Simulation summary

* orthorhombic Hf2SnSiO8 (Pmm2): DFT-r2SCAN (remark: doubtful: it includes the strain energy of another functional's geometry) energy of mixing from HfSiO4 and HfSnO4 in the Pmma structure 0.706 meV/atom